{"compound": "CaSrTi2O6", "space_group": "Amm2, #38", "method": "PBEsol", "calculated minimum direct band gap [eV]": 2.397}
{"compound": "Ag5FeGe2O8", "space_group": "C2, #5", "method": "PBE+U", "net magnetization [Bohr magnetons per atom]": 0.31}